First-principles data

Crystal	Functional	Remark	AF thermal conductivity at 600 K [W m⁻¹ K⁻¹]
amorphous Sb25Ge7Te68	r2SCAN+rVV10	a learned potential made the glass; this method failed its lab check; its conductivities tend to be low	0.157